Simulation summary

Calculations on KAg2AsO4 in I-42m, No. 121 (uniaxial [110] strain of -1.5%) with DFT (PBE) yield an energy relative to the unstrained cell of 0.465 meV/atom and a uniaxial stress, positive in tension of -0.610 GPa.

With PET-OMAD-S (machine-learned potential), we obtain for tetragonal BaTiO3 in P4mm (+2.4% biaxial strain in the (110) plane, other dimensions held) an energy relative to the unstrained cell of 12.85 meV/atom and a mean in-plane stress, positive in tension of 6.322 GPa.

Calculations on LuAuGe in P6_3mc, No. 186 (uniaxial [0001] strain of +0.5%) with MACE-MPA-0 (machine-learned potential) yield an energy relative to the unstrained cell of 0.107 meV/atom and a uniaxial stress, positive in tension of 0.349 GPa.

With HSEsol, we obtain for ScGaP2O8 in P-4, No. 81 (ε_biax = +2% in the (001) plane, all other strains zero) (remark: doubtful: it includes the strain energy of another functional's geometry) an energy relative to the unstrained cell of 0.847 meV/atom.